formula  symmetry  case  functional  result
CdAuZr2  P4mm  -  AM05  density of states within about 0.2 eV of the Fermi energy 0.417 states/eV per atom; mean magnitude of the group velocity on the Fermi surface 4.598 10⁵ m/s
VIr2Zn  P4/mmm  -2% biaxial strain in the (001) plane  PET-OMat-S (machine-learned potential)  lowest ω_opt(Γ) (< 0 if imaginary) 79.13 cm⁻¹